the reactant complex of the gas-phase insertion SiH(CH3)3 + GeH2 → CH3GeH2SiH(CH3)CH3, singlet by ωB97X-D3(BJ) → entropy at 298 K and 1 bar relative to the separated reactants -130.5 J/(mol K), H-Ge distance (additional bond between the two reactants) 1.80 Å, H-Ge Mayer bond order (additional bond between the two reactants) 0.32, total Hirshfeld charge on the first reactant's atoms 0.16 e
product complex of the gas-phase ligand exchange Ru(C2H5)Cp(CO)2 + BCl3 → RuCpCl(CO)2 + BCl2CH2CH3, calculated as a singlet by ωB97X-D3(BJ) → entropy at 298 K and 1 bar relative to the separated reactants -171.3 J/(mol K), total Hirshfeld charge on the first reactant's atoms 0.35 e
the product complex of the gas-phase protolysis Co(EtCp)2 + HI → Co(EtCp)I + EtCpH, doublet; EtCpH: 1-ethylcyclopentadiene by ωB97X-D3(BJ) → entropy at 298 K and 1 bar relative to the separated reactants -141.6 J/(mol K), total Hirshfeld charge on the first reactant's atoms 0.22 e, net spin population on the first reactant's atoms 0.99
an intermediate of the gas-phase ligand exchange TaHI4 + AlH3 → TaH2I3 + AlH2I, singlet, with both the old and the new bonds by ωB97X-D3(BJ) → entropy at 298 K and 1 bar relative to the separated reactants -146.1 J/(mol K), Ta-Al distance (additional bond between the two reactants) 3.01 Å, Ta-Al Mayer bond order (additional bond between the two reactants) 0.30, total Hirshfeld charge on the first reactant's atoms 0.11 e
an intermediate of the gas-phase ligand exchange Ta(CH3)Cl4 + Al(CH3)3 → Ta(CH3)2Cl3 + Al(CH3)2Cl, singlet, with both the old and the new bonds by ωB97X-D3(BJ) → entropy at 298 K and 1 bar relative to the separated reactants -196.5 J/(mol K), Ta-H distance (additional bond between the two reactants) 2.25 Å, Ta-H Mayer bond order (additional bond between the two reactants) 0.14, total Hirshfeld charge on the first reactant's atoms 0.01 e
encounter complex of MoBr4 and H2O en route to the oxidative-addition product MoH(OH)Br4 in the gas phase, 2S+1 = 3 by ωB97X-D3(BJ) → entropy at 298 K and 1 bar relative to the separated reactants -125.5 J/(mol K), total Hirshfeld charge on the first reactant's atoms -0.16 e, net spin population on the first reactant's atoms 1.97
post-reaction adduct of the vapor-phase protonolysis Nb(N(CH3)2)5 + HCOOH → Nb(N(CH3)2)4(HCOO) + HN(CH3)2, calculated as a singlet by ωB97X-D3(BJ) → entropy at 298 K and 1 bar relative to the separated reactants -190.0 J/(mol K), total Hirshfeld charge on the first reactant's atoms 0.24 e
product complex of the gas-phase protolysis ScCp3 + CH3OH → Sc(CH3O)Cp2 + CpH, calculated as a singlet by ωB97X-D3(BJ) → entropy at 298 K and 1 bar relative to the separated reactants -136.6 J/(mol K), total Hirshfeld charge on the first reactant's atoms 0.23 e